Ca4As2O(001)/GaP(110) heterojunction | r2SCAN+rVV10 with HSE06 band edges | band offset VBM(Ca4As2O) − VBM(GaP): 0.19 eV | band offset CBM(Ca4As2O) − CBM(GaP): -0.17 eV
La2O2Se(0001)/Bi2Se3(0001) heterojunction | r2SCAN+rVV10 with HSE06 band edges | band offset VBM(La2O2Se) − VBM(Bi2Se3): 0.89 eV